compound	system	functional	remark	A_iso(³¹P) [MHz]	³¹P anisotropic hyperfine coupling constant b (A∥ = a + 2b) [MHz]
zincblende GaP	Si substituting for Ga neighboring a Ga-site vacancy, charge 0, spin 1, about Cs symmetry, nucleus: P with 3 Ga at 2.33 to 2.35 Å, 3.59 Å from the atom with the most spin	hybrid DFT (HSE06)	the isotropic part lacks core polarization	178	23.7